First-principles data

r2SCAN predicts that phase III sodium sulfate has a root-mean-square displacement of Na along one axis at 298 K of 0.142 Å, a root-mean-square displacement of S along one axis at 298 K of 0.091 Å and a root-mean-square displacement of O along one axis at 298 K of 0.134 Å. r2SCAN predicts that CuGa₂AsS₂ (No. 119) has a root-mean-square displacement of Cu along one axis at 298 K of 0.122 Å, a root-mean-square displacement of Ga along one axis at 298 K of 0.094 Å, a root-mean-square displacement of As along one axis at 298 K of 0.088 Å and a root-mean-square displacement of S along one axis at 298 K of 0.090 Å. r2SCAN gives LiSbS₂ (No. 15) a root-mean-square displacement of Li along one axis at 298 K of 0.246 Å, a root-mean-square displacement of Sb along one axis at 298 K of 0.124 Å and a root-mean-square displacement of S along one axis at 298 K of 0.147 Å. r2SCAN+rVV10 gives mercury cadmium sulfide (HgCdS₂) (No. 33) a root-mean-square displacement of Hg along one axis at 298 K of 0.185 Å, a root-mean-square displacement of Cd along one axis at 298 K of 0.148 Å and a root-mean-square displacement of S along one axis at 298 K of 0.136 Å.